Calculated properties

We ran r2SCAN+D3(BJ) on SiSSe (space group C2/m) and found that its mean atomic volume is 26.2 Å³/atom.
When W3MoTe8 (space group P-6m2) is calculated with TASK, the calculated direct band gap is 1.224 eV.